Calculated properties

Task: estimate the r²SCAN result for an In atom (bonded to 5 O; to 4 O without the defect; 2.75 Å from the defect) at interstitial H (charge -1; as a hydroxyl; nearest metals Zn at 2.7 Å, In at 2.8 Å, Ga at 2.8 Å, In at 3.0 Å and Zn at 3.1 Å) in amorphous InGaZnO4 of low density (5.24 g/cm³) (remark: such values missed their lab check, which had only other elements; a learned potential made the glass; metals trap two of the electrons, and in HSE06 such forms are almost never as stable as charge +1; includes a lasting rearrangement of the glass).
Answer: ¹¹⁵In quadrupole coupling C_Q (eQV_zz/h) -139 MHz and electric field gradient asymmetry parameter 0.27

Q: What does transition-state theory on ωB97M-V//r²SCAN+rVV10 give for the reaction O-H* + HfCl4 → O-HfCl3* + HCl at a full inhibitor layer of acetic acid (bound by AcOH + OH* → C2H3O2* + H2O; 3.4 per nm²), less one molecule per cell, on amorphous SiO2 with 4.1 OH per nm² (1.45 nm² cell, gas at 10 Pa) (remark: not checked against measurements; one patch of a glass that a learned potential made; the slab has a lower form; with estimated vibrations)?
A: The Arrhenius activation energy of the reaction from the adsorbed state at 250 °C is 0.83 eV, the log10 of the first-order rate constant for reaction of the adsorbed species, in s⁻¹, at 250 °C is 5.2, the decadic logarithm of the reverse reaction rate constant, k in s⁻¹, at 250 °C is 9.9 and the base-10 logarithm of the reactive sticking coefficient, 250 °C is -0.2.

Q: What does ωB97M(2) with measured sublimation enthalpies give for deposition of solid Ru from gaseous RuCl4 and SiH4 by RuCl4 + 2 SiH4 → Ru + 2 SiCl2 + 4 H2, with all other species gaseous (remark: the same calculation in ωB97M-V missed its lab check)?
A: The reaction enthalpy at 298 K is -2.68 eV.

Q: What does DD-PBE0 on HSE06 geometries give for the N_i–As_Si center in Si (charge +1, spin 1/2, about C1 symmetry, nucleus: Si with 1 N at 1.74 Å and 3 Si at 2.29 to 2.63 Å, with the most spin) (remark: this charge is never the stable one; the isotropic part lacks core polarization)?
A: The isotropic hyperfine interaction with the ²⁹Si nucleus is -145 MHz and the ²⁹Si anisotropic hyperfine parameter b (with A∥ = a + 2b) is -44.5 MHz.

Task: estimate the r²SCAN-D4//ωB97X-D3(BJ) result for the gas-phase DEA reaction MoOFCl + e⁻ → MoOCl⁻ + F (remark: not checked against measurements; a ground state's spin is unsure).
Answer: thermodynamic threshold (T = 0 K) 4.42 eV

Task: estimate the DD-r²SCAN result for the Va_O–Zr_Hf center in monoclinic HfO2 (at the O site with 4 Hf neighbors (average distance 2.20 Å), spin moment 0 μB in the 0 charge state and 1 μB in the -1 charge state) (remark: such values missed their lab check).
Answer: reorganisation energy λ for q = 0, starting at the q = -1 equilibrium geometry 0.86 eV, Huang–Rhys S of the final charge state 0 after a vertical transition at the geometry of charge state -1 20, ħΩ (charge 0, 0/-1 configuration coordinate) 34 meV, reorganisation energy λ for q = -1, starting at the q = 0 equilibrium geometry 0.79 eV, Huang–Rhys S of the final charge state -1 after a vertical transition at the geometry of charge state 0 18 and ħΩ (charge -1, 0/-1 configuration coordinate) 33 meV

Q: What does detailed balance with unit sticking on optB88-vdW//rev-vdW-DF2 give for CHCCHCHCHO adsorbed on Mo(110) (remark: the same calculation in rev-vdW-DF2 missed its lab check on binding energies)?
A: The log10 k_des (s⁻¹) at 200 °C is -42.9, the log10 k_des (s⁻¹) at 300 °C is -31.8 and the log10 k_des (s⁻¹) at 400 °C is -24.0.

Q: What does PBE0-D3(BJ) give for the gas-phase reaction [InFCl2]2 → 2 InFCl2?
A: The dissociation enthalpy at 298 K is 184.3 kJ mol⁻¹ and the ΔS of reaction at T = 298 K and p = 1 bar is 192 J/(mol K).

Task: estimate the PBE0-D3(BJ) on r²SCAN+rVV10 geometries result for the reaction Ti-O + NH3 → Ti-NH2 + H-O of one molecule with one Ti-O bond in non-crystalline TiO2 (for cleavage of one 1.92 Å bond selected for a low transition-state energy, where the attacked Ti has 5 O neighbors and the departing O has 3 Ti neighbors, with angles of 105° and 114° to the bond at that O) (remark: the same calculation in r2SCAN+rVV10 missed its lab check on reaction energies; a learned potential made the glass; other bonds change too; the search is unsure in glasses with a metal; the attacked bond doesn't fully break).
Answer: energy of reaction from the separated gas molecule and glass, negative when energetically favored -0.04 eV

Q: What does RPBE give for the Ti_i defect in Al2Ti (space group Cmmm) (with lattice parameters ordered a < b) (remark: not checked against measurements)?
A: The E_f,eff (300 °C, stoichiometric composition) is 3.83 eV.

Task: estimate the RPBE//rev-vdW-DF2 result for hydrogen loss from adsorbed COOH (COOH* → CO2* + H*) on the Mo/Si-terminated (110) slab of tetragonal MoSi2.
Answer: energy barrier for the surface reaction from the adsorbed initial state 0.88 eV

Task: estimate the HSE result for a vacancy of Al in wurtzite AlN (space group P63mc) (charge 0, spin 3/2, about C3v symmetry, nucleus: Al with 4 N at 1.89 to 1.91 Å, 5.94 Å from the atom with the most spin).
Answer: e²qQ/h of ²⁷Al 2.73 MHz, asymmetry parameter η 0.00, site spin magnetisation (Voronoi-cell integration) -0.001 electrons and integrated p spin density inside the atomic PAW sphere -0.001 electrons